Calculations on 3C-SiC:Sb (F-43m, [Sb] = 3.0×10²¹ cm⁻³, 6.25% of C sites) (periodic array of neutral dopants, at the undoped r2SCAN lattice, no spin-orbit coupling) with HSE06 on r2SCAN geometries (remark: not checked against measurements) yield an E_V(doped) − E_V(undoped) with the host cores aligned of 0.656 eV, a spectral weight retained by the valence band edge of 53 %, a percentage contribution of antimony to the valence band maximum (VBM) of 31 %, a CBM shift upon doping, with host-core alignment of -0.318 eV, an unfolded spectral weight of the conduction band minimum of 96 % and a percentage contribution of antimony to the conduction band minimum (CBM) of 8.2 %.

With hybrid DFT (HSE06), we obtain for the point defect C(i) in monoclinic HfO2 (net spin 0 μB at charge +4 and 1 μB at charge +3, in a metastable form at charge +4) (remark: one charge is never the lowest (negative U)) a mass-weighted atomic displacement between the relaxed +4 and +3 charge states of 3.22 amu^½ Å and a ΔR_max between charge states +4 and +3 of 0.40 Å.